Formula, Theory, Remark, Result
the reaction NHNH* → NHN* + H* on Mo(111), r2SCAN+rVV10//rev-vdW-DF2, the same calculation in rev-vdW-DF2 missed its lab check, "ETS − EIS, with the adsorbed reactant as initial state 0.70 eV; transition-state energy referenced to the vapor-phase reactant -2.59 eV"
cyclo[C(CHC)CCCHCH]* → CCHCHC(C)CHC* on Ru(0001), r2SCAN+rVV10//rev-vdW-DF2, the same calculation in rev-vdW-DF2 missed its lab check, "ETS − EIS, with the adsorbed reactant as initial state 0.62 eV"
C2H2_ad → 2 CH_ad on Rh(211), RPBE//rev-vdW-DF2, a much lower path may exist, "ETS − EIS, with the adsorbed reactant as initial state 1.06 eV; transition-state energy referenced to the vapor-phase reactant -1.19 eV"